Within DFT-r2SCAN, AlMn₂Nb (space group P4/mmm, No. 123) is found to have a field gradient Vzz (Mn) of -2.36 ×10²¹ V/m², a field gradient's asymmetry (Mn) of 0.47, a quadrupole coupling size (Mn) of 18.8 MHz, a highest NQR line (Mn) of 5.43 MHz, a field gradient Vzz (Nb) of -1.98 ×10²¹ V/m² and a field gradient's asymmetry (Nb) of 0.00.

Ta5Nb4Rh2 (space group C2/m) was studied in DFT-r2SCAN, where its unscreened plasma energy of free electrons equals 4.22 eV, its least unscreened plasma energy over polarisations equals 3.50 eV, its lowest plasmon equals 21.64 eV, its plasmonic quality −ε1/ε2 at 633 nm equals 0.36, its sunlight absorbed by an opaque piece equals 32 % and its daylight through a 10 nm film equals 17 %.